Compound  Symmetry  Functional  Result
C14H20N6O8S2Zn  P-1  r2SCAN+rVV10  stiffness matrix element C24 -14.8 GPa; stiffness matrix element C25 0.4 GPa; stiffness matrix element C26 2.1 GPa; stiffness matrix element C34 -19.3 GPa; stiffness matrix element C35 -3.9 GPa; stiffness matrix element C36 1.3 GPa
triclinic C₁₅H₁₇N₃O₂  No. 2  r2SCAN+rVV10  first-neighbor distance r(C–H) 1.08 Å; first-neighbor distance r(C–O) 1.22 Å; minimum C–C interatomic distance 1.33 Å; first-neighbor distance r(C–N) 1.36 Å